Computed values

CsNa₃La₂Ru₂O₁₂ [P4̄m2, tetragonal] / N12 / density of states within about 0.4 eV of the Fermi energy 0.495 states/eV per atom
monoclinic gadolinium oxyorthosilicate, P_Si, 1 in every 4 substituted / DFT-PBEsol / total spin moment per cell 55 Bohr magnetons / highest spin magnetic moment among all atomic sites 6.787 Bohr magnetons
Sn₄PtS₈Se₂ [P3m1, trigonal] / r2SCAN+D3(BJ) / unit cell dimension a 3.669 angstrom / lattice parameter c 29.24 angstrom
Zr₃CoGe₂ (zirconium cobalt germanide) [Pnma, orthorhombic], (001) slab, film thickness 10.4 Å / DFT-PBEsol / surface energy 1.87 J/m²
RuCo₄Ni intermetallic [Amm2, orthorhombic] / MACE-MPA-0 (machine-learned potential) / formation energy per atom 0.09 eV atom⁻¹
SiTe [C2], sheet, 1 layer / DFT (LDA) / CBM depth below vacuum 3.73 eV
LaAgCu intermetallic, (110)-oriented slab, approximately 8 Å thick, indexed in the unit cell of the ordered structure / DFT-PBEsol / unit cell dimension a 5.494 angstrom / b lattice parameter 6.210 angstrom / average distance from each atom to its closest neighbor 2.662 angstrom / separation of the outermost nuclei along the surface normal 6.663 angstrom
La₁₂AsPS₁₀ [C2/m, monoclinic] / DFT-PBEsol / formation energy per atom -2.14 eV atom⁻¹